Computed values

We ran r2SCAN+rVV10 on the reaction PH3(g) → PH2* + H* (dissociative adsorption) at the two atoms of one dimer (bare Ge and bare Ge) on otherwise H-saturated Si(001)(2×1) (2.36 nm² cell) (remark: this method missed its lab check on barriers) and found that its activation energy from the adsorbed state is 0.74 eV, its transition state energy with respect to the isolated reactants is -0.24 eV and its energy barrier of the reverse step is 1.61 eV.

We ran rev-vdW-DF2//r2SCAN+rVV10 on the reaction N2H4(g) → N2H3* + H* (dissociative adsorption; N2H3 goes to the Ga atom and H to the N atom) at two bonded surface atoms (bare Ga and bare N) on adsorbate-free GaN(11-20) (1.14 nm² cell) (remark: r2SCAN+rVV10 missed its lab check on barriers) and found that its activation energy from the adsorbed state is 1.62 eV, its ETS relative to the separated reactants is -0.36 eV and its Ea (reverse) is 1.57 eV.

When the reaction O-H* + SiMe2(NMe2)2 → O-SiMe2(NMe2)* + HNMe2 (SiMe2(NMe2)2 = bis(dimethylamino)dimethylsilane) on O-terminated TiN(111) with 1 ML O on the sites of the next N layer and H on 1/3 of the O atoms (0.93 nm² cell) is calculated with r2SCAN+rVV10 (remark: this method missed its lab check on barriers; from a constrained structure, not a true saddle), the activation barrier from the adsorbed state is 1.46 eV and the TS energy relative to separated reactants is 0.26 eV.

When the reaction Hf(OtBu)4 → Hf(OtBu)3* + OtBu* (Hf(OtBu)4 = tetrakis(tert-butoxo)hafnium) on a-WO3 surface (4.1 OH nm⁻²) representing the native oxide of tungsten (1.46 nm² cell) is calculated with r2SCAN+rVV10 (remark: this method missed its lab check on barriers; a higher saddle may lie on the way; one patch of a glass that a learned potential made), the activation barrier from the adsorbed state is 0.06 eV and the TS energy relative to separated reactants is -1.40 eV.